Relaxed structures from a DFT study of these cases:
- an O vacancy with added N near the interface of SiO2 on Si(001) (model 2)
- an O vacancy near the interface of SiO2 on Si(001) (model 2)

They can include metastable forms and reference structures, such as a clean host or a free molecule. Learned potentials proposed many of the starting structures, and made any amorphous part.

A periodic cell (H6NO83Si167, charge -1), relaxed in r2SCAN:
257
Lattice="12.1738 0 0 0 12.1738 0 0.0833 -0.0539 29.9199" pbc="T T T"
H 12.113 8.192 0.053
Si 9.063 6.963 0.206
Si 7.018 10.758 0.535
Si 4.102 5.258 0.668
O 7.844 7.944 0.66
Si 0.928 0.417 0.813
O 8.601 5.585 0.919
H 3.521 1.244 1.108
Si 10.054 3.019 1.087
O 3.853 6.809 1.055
Si 11.157 7.767 1.092
O 2.037 11.431 1.141
Si 4.906 1.771 1.218
Si 0.017 4.109 1.22
Si 10.901 11.652 1.254
Si 7.307 8.853 1.939
O 2.977 9.11 1.881
Si 6.138 0.062 2.211
Si 8.727 4.602 2.227
Si 1.126 2.344 2.294
Si 4.729 3.768 2.37
Si 3.532 7.66 2.414
Si 9.912 1.16 2.476
Si 12.047 6.08 2.464
Si 10.985 9.666 2.465
Si 2.505 10.574 2.455
Si 6.732 4.285 3.532
Si 5.579 8.011 3.505
Si 7.921 0.671 3.634
Si 9.023 9.199 3.619
Si 4.344 11.506 3.616
Si 2.948 3.014 3.68
Si 1.788 6.687 3.705
Si 10.264 5.47 3.819
Si 0.628 10.233 3.829
Si 11.638 1.822 3.871
Si 6.122 6.137 4.896
Si 3.669 1.173 4.977
Si 7.3 2.488 4.989
Si 9.63 7.36 5.045
Si 4.93 9.723 5.018
Si 8.482 11.004 5.018
Si 2.383 4.848 5.051
Si 0.039 12.117 5.129
Si 10.963 3.665 5.156
Si 1.213 8.44 5.17
Si 4.283 5.49 6.309
Si 1.885 0.573 6.42
Si 5.479 1.84 6.351
Si 9.104 3.044 6.426
Si 7.848 6.713 6.406
Si 11.492 7.897 6.435
Si 3.095 9.103 6.407
Si 6.696 10.369 6.407
Si 10.326 11.55 6.405
Si 0.608 4.28 6.486
Si 6.087 0.022 7.742
Si 4.875 3.671 7.718
Si 9.73 1.204 7.764
Si 1.242 2.41 7.773
Si 8.494 4.883 7.767
Si 12.134 6.098 7.82
Si 3.672 7.28 7.75
Si 7.272 8.54 7.772
Si 10.928 9.738 7.784
Si 2.473 10.93 7.777
Si 7.913 0.594 9.115
Si 11.576 1.79 9.121
Si 3.06 3.052 9.117
Si 6.681 4.259 9.128
Si 1.824 6.723 9.127
Si 5.458 7.924 9.137
Si 9.101 9.128 9.13
Si 0.612 10.341 9.119
Si 4.281 11.583 9.124
Si 10.311 5.47 9.159
Si 3.661 1.22 10.494
Si 7.283 2.4 10.471
Si 10.938 3.609 10.471
Si 2.431 4.883 10.466
Si 6.094 6.106 10.483
Si 9.721 7.325 10.498
Si 1.214 8.543 10.513
Si 4.858 9.766 10.492
Si 8.52 10.956 10.494
Si 12.188 12.146 10.513
Si 9.11 2.971 11.822
Si 0.59 4.262 11.803
Si 4.267 5.492 11.822
Si 6.686 10.376 11.84
Si 1.852 0.586 11.875
Si 5.478 1.805 11.871
Si 7.907 6.734 11.86
Si 11.537 7.942 11.867
Si 3.034 9.193 11.87
Si 10.358 11.513 11.875
Si 8.508 4.834 13.11
Si 3.669 7.338 13.148
Si 9.715 1.148 13.218
Si 1.237 2.452 13.153
Si 4.892 3.667 13.186
Si 12.11 6.076 13.155
Si 7.341 8.611 13.217
Si 10.974 9.733 13.326
Si 2.422 10.964 13.34
Si 6.029 12.136 13.263
Si 1.794 6.735 14.401
Si 11.586 1.822 14.476
Si 3.067 3.061 14.512
Si 6.735 4.279 14.531
Si 10.264 5.433 14.503
Si 5.506 7.966 14.506
Si 7.868 0.525 14.597
Si 9.126 9.16 14.697
Si 4.26 11.513 14.745
Si 0.605 10.354 14.758
Si 2.499 4.975 15.736
Si 7.401 2.451 15.849
Si 11.003 3.626 15.83
Si 6.338 6.214 15.822
Si 9.403 7.132 15.902
Si 12.148 0.146 16.013
Si 3.656 1.293 15.955
Si 1.128 8.356 15.966
Si 4.842 9.577 16.11
Si 8.484 10.983 16.148
O 7.845 6.674 16.436
Si 4.203 6.042 17.026
Si 0.569 4.584 17.09
Si 5.559 2.004 17.184
Si 9.355 2.608 17.184
Si 11.483 7.313 17.188
Si 10.1 0.26 17.252
Si 1.789 0.913 17.342
Si 3.181 8.232 17.269
Si 6.733 9.974 17.535
N 12.101 5.929 17.817
O 5.32 3.355 18.061
O 6.017 0.869 18.249
H 2.157 11.938 18.21
O 11.242 8.461 18.336
Si 1.459 3.001 18.514
O 9.105 3.363 18.649
Si 4.259 4.407 18.695
O 3 8.558 18.88
O 2.906 3.579 19.049
Si 6.02 11.63 19.018
Si 7.28 8.394 19.32
O 8.832 7.846 19.365
O 9.71 10.246 19.406
Si 10.428 11.695 19.445
O 6.26 7.118 19.478
Si 10.197 8.719 19.51
O 4.524 11.399 19.621
O 0.51 2.852 19.83
O 12.008 11.665 19.88
O 4.878 4.939 20.098
Si 8.894 3.254 20.25
O 7.059 11.751 20.266
Si 2.94 8.342 20.481
H 7.066 9.199 20.546
O 7.841 2.065 20.557
Si 5.38 6.375 20.635
O 9.638 0.241 20.669
O 2.295 0.038 20.792
O 1.455 7.901 20.94
O 10.982 8.593 20.908
Si 8.088 0.545 21.04
O 10.311 2.954 20.966
O 8.245 4.557 20.978
O 4.079 7.288 20.978
Si 3.63 11.291 20.956
Si 11.888 2.736 21.214
O 3.233 9.752 21.206
Si 0.719 12.097 21.177
Si 12.194 7.872 21.681
O 0.108 1.28 21.807
O 11.732 6.331 21.788
O 6.3 6.028 21.938
O 4.524 11.753 22.217
O 0.146 3.814 22.329
Si 7.337 4.827 22.303
O 0.66 10.954 22.295
H 7.9 0.387 22.486
O 6.582 3.455 22.764
Si 12.023 5.263 22.945
O 0.081 8.6 23.147
Si 12.213 10.172 23.543
O 8.247 5.255 23.586
O 1.159 5.782 23.719
Si 4.58 0.03 23.757
O 4.957 1.595 23.757
O 10.708 10.733 23.783
O 10.825 5.298 24.018
Si 6.111 2.659 24.093
O 3.127 11.927 24.421
Si 9.427 4.802 24.604
O 5.695 11.409 24.605
O 9.539 3.186 24.718
O 7.325 1.857 24.825
O 8.196 10.656 24.759
O 6.316 8.892 24.948
O 0.961 10.45 24.859
O 3.239 5.22 25.029
O 5.609 6.363 24.961
Si 9.721 11.1 25.01
O 5.492 3.748 25.107
O 9.666 0.544 25.216
Si 1.653 5.406 25.191
Si 6.715 10.409 25.333
Si 8.832 1.921 25.428
Si 4.748 5.107 25.508
Si 2.373 10.968 25.474
O 0.98 3.98 25.616
Si 6.049 7.615 25.881
O 3.319 9.712 25.867
O 9.207 5.466 26.073
O 1.278 6.626 26.195
O 10.291 10.187 26.218
O 2.909 2.438 26.585
O 7.384 7.261 26.721
O 0.446 1.56 26.816
Si 1.376 2.912 26.775
O 4.861 7.922 26.935
O 2.126 11.738 26.872
O 8.771 2.235 27.012
O 6.66 10.56 26.966
O 4.732 5.18 27.126
H 3.628 2.681 27.179
Si 8.283 6.037 27.27
Si 3.729 9.011 27.276
O 12.011 8.511 27.49
Si 1.088 7.441 27.583
Si 11.113 9.88 27.564
Si 0.892 0.23 27.665
O 7.308 4.829 27.765
O 11.985 11.218 27.85
O 2.421 8.312 27.92
O 5.431 2.935 28.082
O 1.132 3.698 28.151
Si 5.774 4.527 28.159
O 5.498 0.311 28.26
O 4.408 10.074 28.308
Si 5.826 10.884 28.347
O 9.275 0.158 28.49
Si 8.874 1.728 28.527
O 9.156 6.606 28.517
O 0.919 6.291 28.73
O 9.99 9.79 28.755
Si 5.86 1.689 29.041
O 1.27 0.741 29.159
O 7.455 1.833 29.29
Si 1.307 4.798 29.3
O 9.876 2.655 29.393
O 5.493 5.14 29.618
Si 9.383 11.1 29.58
O 2.881 4.731 29.744

A periodic cell (H6NO83Si167, charge +1), relaxed in HSE06:
257
Lattice="12.1738 0 0 0 12.1738 0 0.0833 -0.0539 29.9199" pbc="T T T"
H 12.107 8.193 0.088
Si 9.049 6.963 0.237
Si 7.023 10.762 0.567
Si 4.111 5.281 0.705
O 7.84 7.943 0.711
Si 0.939 0.418 0.832
O 8.603 5.59 0.963
Si 10.048 3.027 1.114
O 3.915 6.83 1.118
Si 11.147 7.771 1.12
H 3.522 1.251 1.204
Si 0.007 4.116 1.249
O 2.051 11.449 1.188
Si 4.911 1.776 1.263
Si 10.915 11.656 1.288
O 2.993 9.126 1.932
Si 7.313 8.867 1.974
Si 6.154 0.071 2.243
Si 1.132 2.356 2.308
Si 8.736 4.612 2.265
Si 4.744 3.783 2.398
Si 9.925 1.168 2.502
Si 12.048 6.089 2.491
Si 3.553 7.682 2.458
Si 10.996 9.671 2.496
Si 2.518 10.589 2.492
Si 6.74 4.303 3.564
Si 5.595 8.043 3.554
Si 9.032 9.219 3.647
Si 4.359 11.526 3.646
Si 7.934 0.689 3.657
Si 2.955 3.031 3.695
Si 1.794 6.7 3.727
Si 10.272 5.486 3.848
Si 11.649 1.839 3.887
Si 0.636 10.245 3.856
Si 6.134 6.158 4.924
Si 3.68 1.197 4.997
Si 7.316 2.508 5.008
Si 8.495 11.028 5.039
Si 2.394 4.864 5.07
Si 9.639 7.382 5.064
Si 4.948 9.757 5.058
Si 0.045 12.135 5.143
Si 10.977 3.682 5.172
Si 1.226 8.453 5.192
Si 4.294 5.51 6.328
Si 1.888 0.598 6.428
Si 5.496 1.866 6.364
Si 9.119 3.067 6.44
Si 7.861 6.739 6.427
Si 11.5 7.919 6.449
Si 3.107 9.125 6.425
Si 6.717 10.41 6.439
Si 10.334 11.576 6.419
Si 0.617 4.301 6.501
Si 4.896 3.691 7.731
Si 6.115 0.071 7.771
Si 9.745 1.231 7.777
Si 1.246 2.431 7.785
Si 8.512 4.908 7.777
Si 12.143 6.122 7.83
Si 3.687 7.303 7.765
Si 7.285 8.57 7.785
Si 10.933 9.764 7.789
Si 2.476 10.955 7.779
Si 11.579 1.817 9.14
Si 3.075 3.063 9.111
Si 6.705 4.286 9.139
Si 1.832 6.751 9.129
Si 5.476 7.953 9.148
Si 9.108 9.164 9.142
Si 0.61 10.372 9.116
Si 4.29 11.617 9.107
Si 7.943 0.656 9.155
Si 10.323 5.5 9.171
Si 2.463 4.903 10.439
Si 12.194 -0.006 10.52
Si 3.67 1.233 10.489
Si 7.33 2.472 10.527
Si 10.952 3.647 10.486
Si 6.125 6.133 10.486
Si 9.728 7.359 10.502
Si 1.204 8.575 10.504
Si 4.853 9.805 10.471
Si 8.53 10.994 10.505
Si 0.639 4.268 11.769
Si 4.291 5.513 11.794
Si 3.022 9.241 11.835
Si 6.662 10.449 11.817
Si 1.866 0.585 11.874
Si 5.489 1.83 11.854
Si 9.157 3.081 11.912
Si 7.925 6.782 11.878
Si 11.536 7.964 11.871
Si 10.362 11.554 11.89
Si 1.281 2.466 13.126
Si 4.92 3.692 13.148
Si 12.177 6.082 13.105
Si 3.67 7.381 13.062
Si 9.729 1.196 13.238
Si 7.263 8.658 13.167
Si 6.01 0.008 13.269
Si 8.555 4.977 13.256
Si 10.975 9.755 13.341
Si 2.411 10.958 13.355
Si 1.851 6.76 14.341
Si 11.662 1.775 14.448
Si 3.117 3.059 14.477
Si 6.725 4.291 14.542
Si 5.431 8.021 14.456
Si 7.849 0.605 14.584
Si 10.495 5.367 14.591
Si 8.998 9.396 14.615
Si 0.598 10.329 14.803
Si 4.239 11.539 14.754
Si 2.533 4.984 15.645
Si 6.119 6.212 15.731
Si 8.969 7.413 15.804
Si 7.406 2.487 15.886
Si 11.083 3.517 15.851
N 10.396 6.565 15.94
Si 12.18 0.141 16.017
Si 3.66 1.326 15.962
Si 1.225 8.321 15.985
Si 4.835 9.607 16.103
Si 8.409 11.101 16.167
O 7.629 6.742 16.364
Si 0.625 4.66 16.969
Si 4.136 6.062 17.016
Si 11.815 6.834 16.961
Si 10.117 0.272 17.203
Si 5.555 2.012 17.209
Si 9.377 2.588 17.203
Si 1.768 1.054 17.343
Si 3.224 8.258 17.3
Si 6.699 10.026 17.531
O 5.315 3.395 18.024
H 2.167 0.008 18.315
O 5.957 0.905 18.318
O 11.28 7.367 18.395
Si 1.456 3.155 18.536
O 9.174 3.313 18.673
Si 4.293 4.456 18.68
O 10.579 9.912 18.668
O 3.012 8.527 18.907
O 2.915 3.682 19.034
Si 5.952 11.639 19.034
O 8.895 7.965 19.17
Si 10.643 11.447 19.218
Si 10.446 8.424 19.276
Si 7.342 8.463 19.307
O 6.343 7.183 19.493
O 4.473 11.344 19.615
O 0.534 3.022 19.847
O 12.128 11.768 19.795
O 4.946 4.992 20.047
Si 8.97 3.092 20.271
O 6.96 11.648 20.295
O 9.586 11.68 20.425
O 8.121 1.748 20.494
Si 2.981 8.311 20.518
Si 5.469 6.398 20.636
H 7.238 9.24 20.555
O 11.08 8.514 20.742
O 2.347 0.026 20.85
Si 8.224 0.208 20.966
O 10.389 2.857 20.98
O 8.233 4.343 20.98
O 4.165 7.3 20.985
O 1.51 7.811 20.956
Si 3.654 11.254 21.004
O 3.222 9.723 21.239
Si 0.765 12.11 21.164
Si 11.964 2.77 21.25
Si 12.225 7.834 21.663
O 0.217 1.315 21.781
O 11.735 6.308 21.806
O 6.398 5.983 21.896
O 0.57 10.949 22.232
O 4.579 11.695 22.238
Si 7.352 4.723 22.3
H 8.177 0.079 22.421
O 0.162 3.829 22.386
O 6.537 3.391 22.739
Si 12.018 5.276 23.004
O 12.212 8.613 23.085
Si 12.183 10.177 23.517
O 8.259 5.151 23.572
Si 4.599 -0.014 23.783
O 4.955 1.552 23.774
O 1.139 5.816 23.774
O 10.687 10.726 23.8
O 10.802 5.302 24.044
Si 6.094 2.63 24.102
O 3.138 11.876 24.408
Si 9.421 4.773 24.642
O 5.711 11.386 24.642
O 7.337 1.867 24.818
O 9.569 3.167 24.784
O 0.968 10.436 24.797
O 8.199 10.622 24.802
O 3.228 5.225 25.044
O 5.6 6.352 24.975
O 6.31 8.875 24.988
Si 9.716 11.084 25.044
O 5.471 3.74 25.082
O 9.65 0.526 25.237
Si 1.65 5.424 25.24
Si 6.719 10.384 25.38
Si 8.828 1.906 25.463
Si 4.738 5.095 25.514
Si 2.355 10.951 25.469
O 0.968 4.006 25.666
Si 6.025 7.596 25.912
O 3.276 9.699 25.909
O 9.165 5.468 26.084
O 1.285 6.644 26.239
O 10.309 10.182 26.242
O 2.893 2.439 26.578
Si 1.373 2.925 26.81
O 7.348 7.241 26.765
O 2.078 11.755 26.835
O 0.426 1.588 26.872
O 4.825 7.904 26.946
O 8.739 2.203 27.044
O 6.658 10.552 27.006
O 4.736 5.151 27.128
H 3.613 2.637 27.182
Si 8.257 6.025 27.304
Si 3.711 9.001 27.31
O 12.011 8.523 27.531
Si 1.081 7.451 27.627
Si 11.113 9.888 27.599
Si 0.879 0.24 27.683
O 7.298 4.808 27.795
O 11.976 11.23 27.881
O 2.413 8.311 27.977
O 5.413 2.918 28.118
O 1.187 3.708 28.195
Si 5.762 4.507 28.178
O 5.479 0.295 28.308
O 4.411 10.055 28.334
Si 5.819 10.873 28.382
O 9.282 0.168 28.548
Si 8.855 1.727 28.567
O 9.128 6.598 28.551
O 0.894 6.296 28.764
O 9.99 9.801 28.787
Si 5.843 1.675 29.075
O 1.288 0.72 29.179
O 7.436 1.813 29.326
Si 1.302 4.816 29.338
O 9.842 2.672 29.429
O 5.471 5.136 29.627
Si 9.389 11.104 29.619
O 2.856 4.785 29.834

A periodic cell (H6NO83Si167, net moment 1 μB), relaxed in HSE06:
257
Lattice="12.1738 0 0 0 12.1738 0 0.0833 -0.0539 29.9199" pbc="T T T"
H 12.101 8.185 0.083
Si 9.049 6.96 0.237
Si 7.027 10.761 0.564
Si 4.108 5.277 0.702
O 7.838 7.94 0.707
Si 0.938 0.419 0.834
O 8.601 5.585 0.958
Si 10.046 3.026 1.116
O 3.903 6.825 1.112
Si 11.145 7.768 1.121
H 3.523 1.25 1.19
O 2.049 11.447 1.184
Si 4.912 1.773 1.261
Si 0.006 4.116 1.25
Si 10.914 11.655 1.29
O 2.988 9.124 1.926
Si 7.311 8.864 1.973
Si 6.151 0.068 2.242
Si 1.129 2.355 2.31
Si 8.733 4.611 2.266
Si 4.742 3.78 2.395
Si 9.921 1.166 2.501
Si 12.046 6.089 2.493
Si 3.547 7.679 2.455
Si 10.993 9.669 2.497
Si 2.515 10.586 2.491
Si 6.737 4.302 3.564
Si 5.59 8.04 3.55
Si 9.028 9.218 3.647
Si 4.355 11.523 3.645
Si 7.93 0.688 3.658
Si 2.953 3.031 3.695
Si 1.791 6.701 3.728
Si 10.268 5.486 3.849
Si 11.644 1.839 3.887
Si 0.633 10.245 3.856
Si 6.13 6.157 4.925
Si 3.676 1.195 4.996
Si 7.311 2.507 5.01
Si 8.49 11.026 5.04
Si 2.39 4.863 5.071
Si 9.634 7.381 5.066
Si 4.943 9.754 5.057
Si 0.04 12.135 5.143
Si 10.971 3.681 5.174
Si 1.222 8.454 5.193
Si 4.289 5.509 6.33
Si 1.882 0.599 6.427
Si 5.489 1.865 6.367
Si 9.113 3.067 6.443
Si 7.855 6.739 6.429
Si 3.102 9.124 6.426
Si 6.711 10.408 6.44
Si 10.33 11.575 6.422
Si 0.612 4.302 6.502
Si 11.495 7.92 6.451
Si 4.888 3.69 7.734
Si 6.109 0.068 7.771
Si 9.74 1.232 7.781
Si 1.241 2.431 7.786
Si 8.505 4.908 7.781
Si 12.138 6.122 7.83
Si 3.681 7.303 7.767
Si 7.28 8.57 7.789
Si 10.927 9.763 7.793
Si 2.467 10.956 7.778
Si 11.576 1.818 9.142
Si 3.065 3.067 9.116
Si 6.696 4.287 9.143
Si 1.826 6.753 9.131
Si 9.104 9.163 9.147
Si 0.605 10.372 9.12
Si 4.279 11.616 9.105
Si 7.936 0.653 9.155
Si 10.318 5.503 9.172
Si 5.469 7.953 9.15
Si 2.451 4.907 10.446
Si 12.185 -0.007 10.524
Si 3.662 1.232 10.489
Si 7.323 2.469 10.526
Si 10.945 3.649 10.486
Si 6.119 6.135 10.492
Si 9.722 7.358 10.508
Si 1.196 8.575 10.509
Si 4.844 9.809 10.471
Si 8.524 10.994 10.509
Si 0.624 4.279 11.779
Si 4.28 5.519 11.8
Si 3.018 9.237 11.839
Si 6.654 10.441 11.816
Si 1.86 0.581 11.878
Si 5.479 1.83 11.853
Si 9.147 3.086 11.908
Si 7.917 6.782 11.884
Si 11.531 7.967 11.878
Si 10.358 11.546 11.898
Si 1.271 2.467 13.121
Si 4.913 3.694 13.147
Si 12.149 6.086 13.125
Si 3.663 7.384 13.081
Si 9.721 1.199 13.228
Si 7.275 8.668 13.168
Si 6.008 0.008 13.264
Si 8.557 4.972 13.25
Si 10.946 9.745 13.352
Si 2.406 10.952 13.363
Si 11.65 1.784 14.443
Si 1.831 6.767 14.351
Si 3.105 3.063 14.47
Si 6.719 4.304 14.53
Si 5.446 8.017 14.453
Si 7.844 0.617 14.579
Si 10.441 5.421 14.617
Si 8.998 9.314 14.636
Si 0.586 10.317 14.801
Si 4.245 11.531 14.756
Si 2.521 4.986 15.646
Si 6.157 6.221 15.739
Si 11.072 3.545 15.823
Si 3.659 1.327 15.95
Si 7.402 2.502 15.871
Si 12.175 0.143 16.003
N 10.355 6.578 15.954
Si 1.201 8.314 16.012
Si 4.853 9.596 16.108
Si 8.431 11.088 16.106
Si 8.98 7.587 16.222
O 7.603 6.708 16.419
Si 0.609 4.669 16.966
Si 4.146 6.051 16.995
Si 11.754 6.829 16.975
Si 10.107 0.272 17.178
Si 5.558 2.01 17.195
Si 9.383 2.594 17.179
Si 1.764 1.057 17.325
Si 3.228 8.245 17.294
Si 6.749 10.005 17.515
O 5.315 3.377 18.037
H 2.161 0.014 18.299
O 5.957 0.884 18.288
O 11.224 7.343 18.43
Si 1.451 3.161 18.511
O 9.186 3.313 18.66
Si 4.29 4.451 18.667
O 10.562 9.915 18.672
O 3.029 8.508 18.91
O 2.909 3.679 19.023
Si 5.971 11.617 19.003
Si 10.639 11.455 19.199
Si 10.438 8.438 19.313
Si 7.316 8.464 19.347
O 8.884 8.017 19.448
O 6.365 7.135 19.474
O 4.491 11.325 19.599
O 0.532 3.028 19.831
O 12.126 11.77 19.788
O 4.929 4.978 20.049
Si 8.979 3.087 20.252
O 6.966 11.652 20.278
O 9.596 11.707 20.419
O 8.106 1.76 20.482
Si 3.014 8.299 20.518
Si 5.485 6.377 20.621
H 7.025 9.246 20.565
O 11.175 8.572 20.736
O 2.358 0.015 20.827
Si 8.223 0.219 20.946
O 10.389 2.825 20.972
O 8.261 4.343 20.978
O 4.207 7.306 20.994
O 1.562 7.772 20.988
Si 3.666 11.246 20.98
Si 0.776 12.112 21.145
Si 11.968 2.768 21.23
O 3.233 9.719 21.236
Si 0.094 7.846 21.667
O 0.246 1.323 21.77
O 11.729 6.334 21.816
O 6.407 5.962 21.892
O 0.587 10.966 22.234
O 4.579 11.696 22.226
Si 7.372 4.715 22.289
H 8.175 0.089 22.403
O 0.147 3.838 22.365
O 6.564 3.378 22.734
Si 12.016 5.282 22.992
O 0.084 8.62 23.096
Si 12.203 10.186 23.512
O 8.267 5.147 23.571
Si 4.609 -0.017 23.767
O 4.969 1.548 23.769
O 1.145 5.804 23.765
O 10.701 10.72 23.797
O 10.812 5.303 24.049
Si 6.109 2.625 24.094
O 3.152 11.883 24.411
Si 9.429 4.77 24.639
O 5.72 11.379 24.626
O 7.346 1.861 24.824
O 9.58 3.163 24.782
O 0.974 10.457 24.804
O 8.209 10.619 24.8
O 3.234 5.216 25.039
O 5.604 6.35 24.968
O 6.322 8.87 24.985
Si 9.728 11.081 25.037
O 5.481 3.736 25.071
O 9.662 0.523 25.235
Si 1.656 5.416 25.23
Si 6.727 10.382 25.371
Si 8.84 1.902 25.46
Si 4.746 5.088 25.504
Si 2.367 10.96 25.468
O 0.976 3.998 25.662
Si 6.031 7.592 25.906
O 3.284 9.701 25.904
O 9.17 5.461 26.084
O 1.292 6.635 26.233
O 10.316 10.18 26.24
O 2.898 2.439 26.594
Si 1.375 2.922 26.812
O 7.351 7.233 26.762
O 2.096 11.757 26.842
O 0.434 1.581 26.867
O 4.83 7.902 26.939
O 8.754 2.201 27.042
O 6.661 10.553 26.998
O 4.743 5.146 27.119
H 3.617 2.649 27.194
Si 8.262 6.019 27.303
Si 3.717 9 27.303
O 12.017 8.518 27.524
Si 1.087 7.446 27.62
Si 11.121 9.885 27.595
Si 0.89 0.237 27.683
O 7.302 4.803 27.797
O 11.99 11.223 27.876
O 2.419 8.307 27.967
O 5.415 2.917 28.118
O 1.171 3.707 28.193
Si 5.764 4.505 28.175
O 5.482 0.293 28.304
O 4.417 10.051 28.329
Si 5.825 10.872 28.377
O 9.289 0.166 28.545
O 9.131 6.595 28.549
Si 8.862 1.724 28.564
O 0.899 6.295 28.76
O 9.998 9.8 28.782
Si 5.846 1.672 29.075
O 1.288 0.721 29.18
O 7.44 1.81 29.317
Si 1.299 4.813 29.338
O 9.844 2.671 29.428
O 5.468 5.139 29.621
Si 9.394 11.101 29.618
O 2.857 4.776 29.821
